When a (001)-oriented film of WPd$_4$ (about 8 Å thick, with Ni for the outermost Pd) is calculated with HSE06, the work function φ is 4.58 eV.

When the (0 0 1) NbAu$_2$ surface (Cmcm) (12.0 Å film) is calculated with LDA, the density of states within about 0.2 eV of the Fermi energy is 0.581 states/eV per atom.